amorphous indium gallium zinc oxide with an atomic ratio of In:Ga:Zn = 1:3:2, O atom (neighbours Ga at 1.88 Å (which has 4 O), Ga at 1.90 Å (3 O), Ga at 1.91 Å (4 O); 1.79 Å from the defect) at an O vacancy (charge +1; the missing O was bonded to 3 Ga; nearest metals Ga at 2.1 Å, Ga at 2.5 Å, Ga at 2.6 Å, Zn at 2.7 Å and Ga at 3.5 Å) by HSE06 on r2SCAN geometries (remark: not checked against measurements; a learned potential made the glass; this form is never the stable one in HSE06) → ¹⁷O a_iso -80.0 MHz, ¹⁷O hyperfine coupling Axx (smallest-magnitude principal value) -68.0 MHz, ¹⁷O hyperfine coupling Ayy (intermediate-magnitude principal value) -69.0 MHz, largest-magnitude principal component of the oxygen-17 hyperfine interaction -104 MHz
amorphous In-Ga mixed oxide with a molar In-to-Ga ratio of 3:1, O atom (neighbours Ga at 1.83 Å (which has 3 O), In at 2.13 Å (5 O), In at 2.13 Å (6 O); 2.98 Å from the defect) at an O vacancy with one H 3.9 Å away (charge 0; as H on metal; the missing O was bonded to 1 In and 2 Ga; the metals nearest to the vacant site are Ga at 1.4 Å, In at 2.2 Å, In at 2.5 Å, In at 2.6 Å and In at 3.6 Å) by LAK on r2SCAN geometries (remark: not checked against measurements; a learned potential made the glass; this form is never the stable one in HSE06) → ¹⁷O a_iso -41.2 MHz, ¹⁷O hyperfine coupling Axx (smallest-magnitude principal value) -29.6 MHz, ¹⁷O hyperfine coupling Ayy (intermediate-magnitude principal value) -30.3 MHz, largest-magnitude principal component of the oxygen-17 hyperfine interaction -63.5 MHz
amorphous Ga-Zn mixed oxide with a molar Ga-to-Zn ratio of 5:1, O atom (neighbours Ga at 1.88 Å (which has 3 O), Ga at 1.91 Å (4 O), Ga at 2.04 Å (4 O); 2.8 Å from the defect) at an O vacancy holding one H (charge 0; as H on metal; the missing O was bonded to 2 Ga and 1 Zn; nearest metals Ga at 1.8 Å, Zn at 2.0 Å, Ga at 2.2 Å, Ga at 2.6 Å and Ga at 2.8 Å) by LAK on r2SCAN geometries (remark: not checked against measurements; a learned potential made the glass; it may ionize in a larger cell; this form is never the stable one in HSE06) → ¹⁷O a_iso -129 MHz, ¹⁷O hyperfine coupling Axx (smallest-magnitude principal value) -116 MHz, ¹⁷O hyperfine coupling Ayy (intermediate-magnitude principal value) -116 MHz, largest-magnitude principal component of the oxygen-17 hyperfine interaction -155 MHz
amorphous In-Ga mixed oxide with a molar In-to-Ga ratio of 1:2, O atom (neighbours Ga at 1.88 Å (which has 3 O), Ga at 1.96 Å (5 O), Ga at 2.13 Å (6 O), In at 2.30 Å (6 O); 3.51 Å from the defect) at an O vacancy holding one H (charge 0; as H on metal; the missing O was bonded to 1 In and 2 Ga; nearest metals Ga at 1.8 Å, Ga at 1.9 Å, In at 2.5 Å, In at 3.3 Å and Ga at 3.4 Å) by DFT-r2SCAN (remark: not checked against measurements; a learned potential made the glass; this form is never the stable one in HSE06) → ¹⁷O a_iso -52.5 MHz, ¹⁷O hyperfine coupling Axx (smallest-magnitude principal value) -42.7 MHz, ¹⁷O hyperfine coupling Ayy (intermediate-magnitude principal value) -43.1 MHz, largest-magnitude principal component of the oxygen-17 hyperfine interaction -71.7 MHz